{"formula": "Y₄Hf₅N₁₀(102̄) slab", "sg": "C2/m", "xc": "r²SCAN", "workfunction [eV]": 2.30}
{"formula": "SmCoGe₂(150) slab", "sg": "Cmcm", "xc": "r²SCAN", "workfunction [eV]": 4.10}
{"formula": "LiTa3Os4", "sg": "I41/amd", "case": "(103) surface", "xc": "r²SCAN", "workfunction [eV]": 4.40}
{"formula": "CsPd₂Rh₂O₈(101) slab", "sg": "C2/m", "xc": "r²SCAN", "workfunction [eV]": 4.56}
{"formula": "Sc₂ZrN₃(103) slab", "sg": "Immm", "xc": "r²SCAN", "workfunction [eV]": 2.10}
{"formula": "MnNi₂In₂(112̄0) slab", "sg": "P3̄m1", "xc": "r²SCAN", "workfunction [eV]": 4.34}
{"formula": "TiVC2", "sg": "I41/amd", "case": "(001) surface", "xc": "r²SCAN", "workfunction [eV]": 4.10}
{"formula": "Ti₅Si₃O(112̄2) slab", "sg": "P6₃/mcm", "xc": "r²SCAN", "workfunction [eV]": 3.86}